First-principles data

crystal & case & functional & remark & result \\
\hline
α-cristobalite SiO₂(101) with 4.9 single Si-OH groups per nm² & reaction O-Cu(hfac)* + N2H4 → O-Cu(NHNH2)* + Hhfac (co-reactant's ligand exchange; following O-H* + Cu(hfac)2 → O-Cu(hfac)* + Hhfac; the grafted Cu is bonded to one O of the surface), lateral cell area of 1.63 nm² & HSE06-D3(BJ)//r2SCAN+rVV10 with a ωB97M-V cluster correction & r2SCAN+rVV10 missed its lab check on barriers & transition-state energy relative to the adsorbed state 2.18 eV; transition-state energy relative to the separated reactants 0.58 eV; barrier for the back reaction of the adsorbed products 0.10 eV; overall energy barrier including desorption (largest rise from any state to a later one) 2.18 eV \\
H-terminated Ge(001)-(2×1) except at the reaction site & reaction SnCl3* + H* → SnCl2* + HCl(g) (elimination from an adsorbed fragment; the group's Cl leaves with the other site's H) at the two atoms of one dimer (Ge-SnCl3 and Ge-H), lateral cell area of 2.56 nm² & RPBE//r2SCAN+rVV10 & not checked against measurements; no saddle was found; the path's product lies well above the lowest; the surface rearranged as it relaxed & E_act 1.54 eV \\